DFT results

We ran DFT-PBEsol on the band of the antisymmetric Mo-Cl stretch of Cl bonded to Mo (one mode per cell) at the reacting site before the step O-MoCl4* + SiH4 → O-MoHCl3* + SiH3Cl (earlier: MoCl5 binds at O-H and loses Cl as HCl) on α-cristobalite SiO2(101) slab bearing 4.9 single silanols (≡Si-OH) per square nanometer of surface (slab model with a cell area of 1.6 nm²) (remark: not checked against measurements) and found that its infrared band strength per cell for out-of-plane polarisation is 0.3 km/mol.